Q: What does r2SCAN+SOC give for the V_Ta⁰ defect (site 1 of 2) in MoP₄Ta₂W [Amm2] (calculated in a cell of 24 atoms)?
A: The D(E) averaged from about 0.4 eV below to about 0.4 eV above EF is 0.345 states/eV per atom.